Simulation summary

the reaction chd* → cyclo[CH2CHCHCHCHCH]* + H* on Ru(0001) precovered with 0.6 cymene per nm², 1.59 nm² cell, chd: 1,3-cyclohexadiene, cymene: p-cymene by r2SCAN+rVV10//rev-vdW-DF2 (remark: the same calculation in rev-vdW-DF2 missed its lab check on clean surfaces' barriers; any barrier to entering the layer is left out; the top lies below the separated reactants or products) => transition-state energy referenced to the vapor-phase reactant -2.57 eV
reaction Co(iPr-amd)2* → Co(iPr-amd)* + iPr-amd* on Co/Si-terminated CoSi(100) precovered with 10.2 H per nm², 1.56 nm² cell, iPr-amd: N,N'-diisopropylacetamidinate by r2SCAN+rVV10//rev-vdW-DF2 (remark: the same calculation in rev-vdW-DF2 missed its lab check on clean surfaces' barriers; the energy of spin polarization is rev-vdW-DF2's; close to its periodic image, so may depend on the cell's size; only an estimate, as no saddle converged; the slab's lower magnetic state isn't used; may be bound too weakly, as this method favours another spin) => activation energy from the adsorbed reactant 0.18 eV
HfO₂ on Al₂O₃ (both amorphous), O atom (bonded to 2 Al at 1.78 to 1.79 Å and 1 Hf at 2.04 Å; 3.3 Å from the defect's centre; 1.0 Å into the amorphous Al2O3 from the interface) at interstitial H (charge +1; 0.6 Å into the amorphous HfO2 from the interface) in a stack by HSE06 ΔSCF (remark: atoms' shifts narrowly missed their lab check; one small model of the interface; includes a wider rearrangement of the stack) => O 1s binding energy shift relative to the average inside the defect-free amorphous Al₂O₃ 0.86 eV
TiN(111) with a complete O monolayer at the would-be N positions and 1/3 ML of H bound to O, C atom (in C2H5Zn; bonded to 2 H, C and Zn) of the adsorbed product of the step O-H* + ZnEt2 → O-ZnEt* + C2H6, surface concentration Γ = 1.08 nm⁻² by r2SCAN ΔSCF on r2SCAN+rVV10 geometries (remark: its lab check passed, but had no case like this; an idealized termination; the product may have lower forms; the hole is probably overscreened in this small cell) => C 1s BE (vs. E_F, one-point calibration to experiment) 284.60 eV
hafnon (HfSiO₄), Si-La pair (SiHf–LaHf), defect charge of -1 by r²SCAN => mean Bader charge on 2 O atoms at 1.3 Å from the defect centre -1.60 e, net Bader charge of one silicon atom located 1.7 Å from the centre of the defect 3.21 e, net Bader charge of one oxygen atom located 2.5 Å from the centre of the defect -1.58 e, net Bader charge of one oxygen atom located 2.7 Å from the centre of the defect -1.50 e, net Bader charge of one oxygen atom located 2.9 Å from the centre of the defect -1.48 e, net Bader charge of one oxygen atom located 3.0 Å from the centre of the defect -1.49 e
SiH₂SiH₂(ads) → 2 SiH₂(ads) on Mo₃Si(110) (Si-terminated) with a preadsorbed O coverage of 5.9 nm⁻², A = 1.35 nm² by rev-vdW-DF2 (remark: not checked against measurements; an adsorbate has partly split; the layer rearranges into a higher form than its reference, and a lower one may exist) => reaction energy at infinite separation of the adsorbed species -0.18 eV
initially bare monoclinic WO3(001), after adsorbing 0.9 HBr per nm², 1.08 nm² cell by r2SCAN+rVV10 => number of broken back bonds per cell 0
3-atom Sn cluster on the Rh(111) surface, lowest-energy structure found, unreacted with the surface by r2SCAN+rVV10 (remark: this method missed its lab check; the program warned about an electronic state; the slab's magnetism may be an artefact) => energy released per atom when isolated adatoms aggregate into the cluster (positive if exothermic) 0.07 eV, detachment energy of one atom to an isolated adatom 0.11 eV, per-atom atomization energy of the supported cluster, to free atoms and the bare surface 5.00 eV
the Σ9 (221)[1-10] symmetric tilt grain boundary in fcc Ir, pulled along its normal at 0 K with the lateral lattice held, 76-site bicrystal 5.4 Å across at its narrowest with boundaries 13 Å apart, 450 eV cutoff by PBEsol (remark: not checked against measurements; usually a few % past an instability) => theoretical strength σ_th (maximum normal stress in tension) 35.8 GPa
wurtzite GaN (P63mc), In on Ga's site next to Mg on Ga's site, charge 0, spin 1/2, about C1 symmetry, nucleus: Ga with 4 N at 1.92 to 1.95 Å, 5.05 Å from the atom with the most spin by PBEsol on HSE06 geometries (remark: may not be the lowest state of this charge; the cell is far too small for this state; not a gapped ground state in this method; sensitive to the k-mesh; the isotropic part lacks core polarization) => A_iso(⁶⁹Ga) -16.2 MHz, ⁶⁹Ga anisotropic hyperfine parameter b (A∥ = a + 2b) 1.20 MHz
melt-quenched amorphous InGaZnO₄ (quench rate 270 K/ps), O atom (bonded to 1 In, 1 Ga and 1 Zn; 3.67 Å from the defect) at interstitial H (charge +1; as a hydroxyl; nearest metals Zn at 2.3 Å, Zn at 2.5 Å, Ga at 2.7 Å, Ga at 3.0 Å and In at 3.0 Å) by HSE06 on r2SCAN geometries (remark: such values missed their lab check; a learned potential made the glass) => ¹⁷O quadrupolar coupling constant C_Q 5.50 MHz
a bilayer of WSiGeN4 (N-Si-N-W-N-Ge-N from the bottom) on WSiGeN4 (N-Ge-N-W-N-Si-N from the bottom) in AbBcBbA AbBcBbA stacking, sites lettered from the bottom, anions in capitals by HSE06-D3(BJ) on r2SCAN+rVV10 geometries (remark: not checked against measurements; sensitive to the layer spacing, which this method didn't relax) => energy vs. the AbBcBbA BcCaCcB stacking 99.18 meV per unit cell